Calculated properties

boron nitride (BN) (F-43m, cubic), B on the N site, charge 0, spin 1, about Cs symmetry, nucleus: B with 4 N at 1.56 to 1.57 Å, 3.97 Å from the atom with the most spin, mean of 4 alike / HSE06 (remark: the ground state is unsure; in a test radical the isotropic part was over 25% off the all-electron value) / smallest-magnitude ¹¹B A-tensor principal component 3.52 MHz / intermediate-magnitude principal value of the ¹¹B hyperfine tensor 3.67 MHz / boron-11 HFC principal value (largest in magnitude) 6.85 MHz / core polarisation term of the ¹¹B isotropic HFCC -0.74 MHz